crystal & symmetry & method & result \\
\hline
potassium mercury iridium oxide (K₂Hg₂IrO₆) & #12 & r2SCAN shifted to the HSE06 gap & refractive index at long wavelengths 2.17; electronic permittivity 4.73; refractive index at 589 nm 2.96; birefringence at long wavelengths 0.625; birefringence at 589 nm 1.953; onset of direct absorption at 1 per μm 2.11 eV \\
Ag₂SiSe₃ & #36 & r2SCAN+rVV10 shifted to the HSE06 gap & refractive index at long wavelengths 2.69; electronic permittivity 7.26; refractive index at 589 nm 3.08; birefringence at long wavelengths 0.086; birefringence at 589 nm 0.164; onset of direct absorption at 1 per μm 1.86 eV \\
CrSnSbO6 & P42nm & r2SCAN+U shifted to the HSE06 gap & refractive index at long wavelengths 2.00; electronic permittivity 4.01; refractive index at 589 nm 2.04; birefringence at long wavelengths 0.115; birefringence at 589 nm 0.120; Abbe number 35 \\
C₁₂H₂₅NO₁₃ & #1 & r2SCAN+rVV10 shifted to the HSE06 gap & refractive index at long wavelengths 1.58; electronic permittivity 2.49; refractive index at 589 nm 1.59; birefringence at long wavelengths 0.042; birefringence at 589 nm 0.044; Abbe number 74 \\
lead zinc indium oxide (PbZnIn₂O₆) & #146 & r2SCAN shifted to the HSE06 gap & refractive index at long wavelengths 2.17; electronic permittivity 4.71; refractive index at 589 nm 2.32; birefringence at long wavelengths 0.049; birefringence at 589 nm 0.038; onset of direct absorption at 1 per μm 2.42 eV \\
strontium tin selenide (SrSnSe₂) & #26 & r2SCAN+rVV10 shifted to the HSE06 gap & refractive index at long wavelengths 3.32; electronic permittivity 11.1; refractive index at 589 nm 3.86; birefringence at long wavelengths 0.763; birefringence at 589 nm 1.221; onset of direct absorption at 1 per μm 0.88 eV \\
KBa2ReO6 & P21/c & r2SCAN shifted to the HSE06 gap & refractive index at long wavelengths 2.08; electronic permittivity 4.34; refractive index at 589 nm 2.17; birefringence at long wavelengths 0.020; birefringence at 589 nm 0.023; Abbe number 16 \\
LiAc2IrO6 & R-3 & r2SCAN shifted to the HSE06 gap & refractive index at long wavelengths 3.18; electronic permittivity 10.1; refractive index at 589 nm 0.11; birefringence at long wavelengths 0.424; birefringence at 589 nm 0.106; onset of direct absorption at 1 per μm 1.35 eV \\